Mg2Cd2STe3 [C2], Bi substituting for Te (site 2 of 2), 1 in 12
functional: HSE06 hybrid DFT
a-axis length: 14.06 Å
lattice parameter b: 6.381 Å
lattice parameter c: 6.373 Å
average distance from the impurity site to the 4 nearest atoms: 2.886 Å
relative variation of the volume per atom: 0.622 %

Ba4CaInAl5 [P-6m2], neutral In-on-Ca antisite, 44-atom cell
functional: r2SCAN meta-GGA
D(E) averaged from about 0.4 eV below to about 0.4 eV above EF: 0.505 states/eV per atom

Ir₂SrSi₂ [I4/mmm, #139]
functional: DFT (PBEsol)
K0: 127 GPa

hexagonal lanthanum bromide, I at the Br position, 1 of 18 replaced
functional: DD-r2SCANH
computed largest energy gap near the Fermi level: 5.319 eV
computed electronic gap between occupied and empty levels: 5.319 eV
lab value: undoped LaBr3 (P63/m): band gap = 5.3 eV

AlGa₅Sb₆ [Pmm2, #25], Pb at the Al position, 1 of 4 replaced
functional: DFT-LDA
remark: doubtful: it includes the strain energy of another functional's geometry
ΔE_sub: 1.10 eV

Fe₄ZrSi₂ [P4₂/mnm, #136]
functional: DFT (PBEsol)
formation energy from the elements: -0.59 eV per atom

KCu3Se2 [C2/m], Ni substituting for Cu (9-fold site), 1 in 18
functional: HSE06 hybrid DFT
remark: doubtful: it includes the strain energy of another functional's geometry
ΔE_sub: -0.04 eV

CuPdIrTi [F4̄3m, #216], Ni at the Ir position, 1 of 8 replaced
functional: r2SCAN meta-GGA
D(E) averaged from about 0.4 eV below to about 0.4 eV above EF: 0.423 states/eV per atom

AuAg5Zn6 [Cmmm], (010) surface, 13.1 Å film
functional: vdW-DF2
remark: doubtful: it includes the strain energy of another functional's geometry
surface energy: 0.29 J/m^2

InSbTe₂ [P4/mmm, #123], Si at the Sb position, 1 of 8 replaced
functional: HSE06 hybrid DFT
computed electronic gap between occupied and empty levels: 0.000 eV

Pd₄TaMg₃(110) [P4/mmm, #123], 8.3 Å slab
functional: HSE12s
D(E) averaged from about 0.2 eV below to about 0.2 eV above EF: 0.445 states/eV per atom

CdTlSbBr₆(112̄0) [P312, #149], 3.6 Å slab
functional: HISS
computed band-gap energy: 3.02 eV